Computed values

Crystal  Space group  Case  Method  Remark  E_vac − E_CBM [eV]  expt.
tetragonal AlHfNbO6(100) surface  #102  4.7 Å slab  HISS+SOC  -  3.70  -
orthorhombic BiGaO3(100) surface  #62  8.4 Å slab  DFT-LDA  -  3.62  -
monoclinic AgO2Rb(100) surface  #15  9.8 Å slab  r2SCAN meta-GGA  -  4.72  -
Ag2PdF4  -  (010) film, about 9 Å thick (on the ordered crystal's own axes), with Br for the outermost F  HSE06 hybrid DFT  -  4.00  -
monoclinic BiO6Pb2Sc(010) surface  #14  11.7 Å slab  r²SCAN+rVV10  -  4.68  -
rhombohedral CdS(11-20) surface  #160  8.2 Å slab  DFT (PBEsol)  -  4.30  CdS (P63mc): electron affinity 4.5 eV (approximate value)
orthorhombic F8MgSrZn2(010) surface  #65  3.5 Å slab  DFT (PBEsol)  -  3.00  -
hexagonal BaBiCu(11-20) surface  #187  9.3 Å slab  HSE06 hybrid DFT  -  2.63  -
GaAlSb2  Pmn21  (100) surface, 8.7 Å film  HSE06 hybrid DFT  -  3.69  -
tetragonal FePtSb2Ti2(110) surface  #122  4.3 Å slab  r2SCAN meta-GGA  -  4.03  -
orthorhombic AlP3Si(100) surface  #62  8.8 Å slab  PBEsol+D3(BJ)  doubtful: the cells may differ in a second way, such as a distortion that only some of them made, so their differences needn't come from the stated change  4.38  -
monoclinic As2Ga2InSb(010) surface  #8  4.2 Å slab  DFT (PBEsol)  -  3.73  -
ZnHfN2  R-3m  (11-20) surface, 9.9 Å film  r2SCAN meta-GGA  -  2.56  -
orthorhombic HRbS(100) surface  #63  9.8 Å slab  DFT (PBEsol)  -  1.42  -
monoclinic As3Ba(010) surface  #14  7.8 Å slab  HSEsol  -  3.92  -
cubic At6Cs2Po(111) surface  #225  20.7 Å slab  HSE06 hybrid DFT  -  4.17  -
orthorhombic BrO2U  #63  sheet, 1L nanosheet  TASK  -  6.00  -
PbPo  Fm-3m  (001) surface, 13.1 Å film  TASK  -  2.90  -
trigonal MgSe4Te2Zn5(10-10) surface  #157  6.2 Å slab  r2SCAN meta-GGA  -  3.27  -
KLaS2  R-3m  (11-20) surface, 12.7 Å film  optB88-vdW  -  2.28  -
BaMg2FeH8  P-3m1  (10-10) surface, 7.8 Å film  r2SCAN meta-GGA  -  1.97  -
tetragonal As2CaY2(100) surface  #127  7.8 Å slab  r²SCAN+D3(BJ)  -  3.31  -
orthorhombic SnTe  #62  sheet, 2-layer slab  r2SCAN meta-GGA  -  3.51  SnTe (Fm-3m): electron affinity 4.2 eV (8e+20 carriers per cm³, from Al-Al2O3-SnTe junction, tunnelling)
monoclinic Ga2SSe2(010) surface  #8  11.3 Å slab  rSCAN  -  4.13  -
orthorhombic AuCaNSr(110) surface  #63  10.8 Å slab  PBEsol+D3(BJ)  -  1.52  -
BiAsSe3  -  neutral Se vacancy (next to 3 Bi) in a sheet, 45-atom cell  WC  -  4.68  -
Fr2Se  -  (110) film, about 15 Å thick, with cesium in place of the outermost francium  TM  -  1.82  -
HfSnS4  Pmc21  sheet, 3 layers  DFT-LDA  -  6.48  -
tetragonal BPSe4(100) surface  #82  8.4 Å slab  TM  -  5.19  -
AgAlO2  -  (100) film, about 11 Å thick, with Na for the outermost Ag  DFT (PBEsol)  -  4.08  -
AuAsTe  C2/m  (001) surface, 6.6 Å film  HSE06 hybrid DFT  -  4.25  -
orthorhombic AgAuK2O4(010) surface  #38  8.6 Å slab  HSEsol  -  3.02  -